With DFT-r2SCAN, we obtain for Au1 Ni2 Sn3 (space group P6$_3$/mmc) a D$_{calc}$ of 9.928 g/cm3, a mean nearest-neighbor separation of 2.572 Å, a length of lattice vector a of 4.077 Å, a c of 15.58 Å and a Ni-site bond length averaged over the 8 nearest neighbours of 2.610 Å. With DFT-r2SCAN, we obtain for Hf4 S1 (space group Pm-3m) a D$_{calc}$ of 11.47 g/cm3, a mean nearest-neighbor separation of 2.579 Å, a length of lattice vector a of 4.763 Å and a S-site bond length averaged over the 6 nearest neighbours of 2.381 Å. Calculations on Al1 In1 N1 Sb1 (space group P2$_1$/m) with DFT-PBEsol yield a D$_{calc}$ of 6.141 g/cm3, a mean nearest-neighbor separation of 2.285 Å, a length of lattice vector a of 3.620 Å, a b of 4.099 Å, a c of 10.27 Å and a β angle of the conventional unit cell of 100.1 °. Calculations on Al1 Pt12 Si3 (space group P4/mmm) with DFT-r2SCAN yield a D$_{calc}$ of 17.38 g/cm3, a mean nearest-neighbor separation of 2.694 Å, a length of lattice vector a of 3.880 Å, a c of 15.57 Å and a Pt-site bond length averaged over the 12 nearest neighbours of 2.747 Å. With DFT-r2SCAN, we obtain for Ni2 Si2 V1 (space group I4/mmm) a D$_{calc}$ of 6.086 g/cm3, a mean nearest-neighbor separation of 2.332 Å, a length of lattice vector a of 3.466 Å, a c of 10.20 Å and a V-site bond length averaged over the 16 nearest neighbours of 2.891 Å. Calculations on Ag1 Cd1 Cu1 Se2 Si1 Te2 (space group P1) with DFT-r2SCAN yield a D$_{calc}$ of 5.636 g/cm3, a mean nearest-neighbor separation of 2.472 Å, a length of lattice vector a of 6.031 Å, a b of 6.062 Å, a c of 7.157 Å and a Si-site bond length averaged over the 4 nearest neighbours of 2.426 Å. Calculations on Be2 S1 Se4 Zn3 (space group R3m) with DFT-HSE06 yield a D$_{calc}$ of 4.654 g/cm3, a mean nearest-neighbor separation of 2.301 Å, a length of lattice vector a of 3.832 Å, a c of 47.31 Å and a Be-site bond length averaged over the 4 nearest neighbours of 2.279 Å. With DFT-r2SCAN, we obtain for Ni1 Se8 Zn5 (space group F-43m) a D$_{calc}$ of 5.803 g/cm3, a mean nearest-neighbor separation of 2.405 Å, a length of lattice vector a of 10.52 Å and a mean first-shell distance at the Zn site of 2.563 Å. Calculations on Ge5 Si3 (space group R3m) with DFT-r2SCAN yield a D$_{calc}$ of 4.277 g/cm3, a mean nearest-neighbor separation of 2.401 Å, a length of lattice vector a of 3.946 Å, a c of 38.64 Å and a Si-site bond length averaged over the 4 nearest neighbours of 2.394 Å. With DFT-PBEsol, we obtain for Li1 Ti1 (space group P4/nmm) a D$_{calc}$ of 2.531 g/cm3, a mean nearest-neighbor separation of 2.756 Å, a length of lattice vector a of 2.791 Å, a c of 9.230 Å and a Li-site bond length averaged over the 12 nearest neighbours of 3.029 Å. Calculations on Al2 Co4 Ir1 (space group R3m) with DFT-PBEsol yield a D$_{calc}$ of 9.570 g/cm3, a mean nearest-neighbor separation of 2.454 Å, a length of lattice vector a of 2.641 Å, a c of 41.53 Å and an Al-site bond length averaged over the 12 nearest neighbours of 2.578 Å. Calculations on Gd1 Si1 Zn1 (space group P-6m2) with DFT-PBEsol yield a D$_{calc}$ of 7.157 g/cm3, a mean nearest-neighbor separation of 2.606 Å, a length of lattice vector a of 4.086 Å, a c of 4.023 Å and a Gd-site bond length averaged over the 12 nearest neighbours of 3.100 Å. With DFT-HSE06, we obtain for Au1 F6 Rb1 (space group R-3m) a D$_{calc}$ of 4.725 g/cm3 and a c of 7.740 Å. With DFT-r2SCAN, we obtain for TaSi6C3Ge4 (space group R3m) a D$_{calc}$ of 4.843 g/cm3, a mean nearest-neighbor separation of 2.099 Å, a length of lattice vector a of 3.552 Å, a c of 63.66 Å and a Ta-site bond length averaged over the 3 nearest neighbours of 2.141 Å. Calculations on Ag1 Cu1 O4 P2 (space group P1) with DFT-r2SCAN yield a D$_{calc}$ of 4.170 g/cm3, a mean nearest-neighbor separation of 1.674 Å, a length of lattice vector a of 4.312 Å, a b of 5.072 Å, a c of 6.391 Å and a P-site bond length averaged over the 3 nearest neighbours of 1.595 Å. With r2SCAN+D3(BJ), we obtain for Ga2 Sc2 Se3 Te3 (space group P2/m) a D$_{calc}$ of 5.317 g/cm3, a mean nearest-neighbor separation of 2.598 Å, a length of lattice vector a of 7.062 Å, a b of 3.831 Å, a c of 9.925 Å and a β angle of the conventional unit cell of 99.06 °. With DFT-r2SCAN, we obtain for Ca2AuGaSe4 (space group I-42m) a D$_{calc}$ of 4.646 g/cm3, a mean nearest-neighbor separation of 2.556 Å, a length of lattice vector a of 6.211 Å, a c of 12.28 Å and a Ca-site bond length averaged over the 4 nearest neighbours of 2.815 Å. Calculations on Cd1 Cu2 Se3 Sn1 Te1 (space group Amm2) with DFT-r2SCAN yield a D$_{calc}$ of 5.773 g/cm3, a mean nearest-neighbor separation of 2.497 Å, a length of lattice vector a of 8.450 Å, a b of 8.412 Å and a c of 11.70 Å. With DFT-r2SCAN, we obtain for PbS (space group R3m) a D$_{calc}$ of 6.178 g/cm3, a mean nearest-neighbor separation of 2.832 Å, a length of lattice vector a of 4.999 Å, a c of 44.58 Å and a Pb-site bond length averaged over the 4 nearest neighbours of 2.876 Å. Experiment gives PbS (galena, Fm-3m) a density of 7.6 g/cm³. With DFT-HSE06, we obtain for Be1 Mg7 S6 Se2 (space group P3m1) a D$_{calc}$ of 2.448 g/cm3, a mean nearest-neighbor separation of 2.400 Å, a length of lattice vector a of 3.981 Å, a c of 26.16 Å and a Be-site bond length averaged over the 4 nearest neighbours of 2.297 Å. Calculations on Ti5Mo4Cu (space group P4/mmm) with DFT-r2SCAN yield a D$_{calc}$ of 7.350 g/cm3, a mean nearest-neighbor separation of 2.703 Å, a length of lattice vector a of 3.167 Å, a c of 15.46 Å and a Cu-site bond length averaged over the 8 nearest neighbours of 2.721 Å. Calculations on Fe1 K1 O3 (space group R-3) with DFT-r2SCAN yield a D$_{calc}$ of 3.618 g/cm3, a mean nearest-neighbor separation of 1.983 Å, a length of lattice vector a of 5.045 Å, a c of 17.86 Å and a K-site bond length averaged over the 6 nearest neighbours of 2.677 Å. With DFT-HSE06, we obtain for zinc-blende CdSe (space group F-43m) (+1.6% biaxial strain in the (110) plane) a D$_{calc}$ of 5.378 g/cm3, a mean nearest-neighbor separation of 2.672 Å, a min. Se–1NN distance of 2.672 Å, a longest Se–neighbour distance in the first coordination sphere of 2.684 Å and a strain perpendicular to the (110) plane of -1.464 %. Experiment gives unstrained CdSe (zincblende, F-43m) a density of 5.655 g/cm³ (300 K). Calculations on Mg2Ge2BiSb3 (space group C2) with DFT-HSE06 yield a D$_{calc}$ of 4.982 g/cm3, a mean nearest-neighbor separation of 2.704 Å, a length of lattice vector a of 13.85 Å, a b of 6.416 Å, a c of 6.507 Å and a β angle of the conventional unit cell of 117.7 °.